DFT results

Sc4P3Bi in Pm-3m, No. 221
functional: r2SCAN meta-GGA
formation energy: -1.34 eV per atom

Ti3Rh intermetallic in Cmcm, No. 63
functional: r²SCAN+SOC
formation energy: -0.47 eV per atom

NiCo2Al3 in I4/mmm
functional: DFT (PBEsol)
formation energy: -0.62 eV per atom

La2PdZnSb2O2 in P-4m2
functional: LAK
remark: doubtful: it includes the strain energy of another functional's geometry
formation energy: -1.96 eV per atom